Computed values

BiAgSTe (100) surface in P4/nmm, slab thickness = 4.7 Å | DFT (LDA) (remark: doubtful: it includes the strain energy of another functional's geometry) | γ_surf 0.27 J/m²
gallium scandium aluminum oxide Ga2ScAlO6 in R3 | DFT-PBEsol | ⟨ε_∞⟩ 4.272 | long-wavelength index of refraction (isotropic average) 2.067 | birefringence (n_e − n_o) -0.039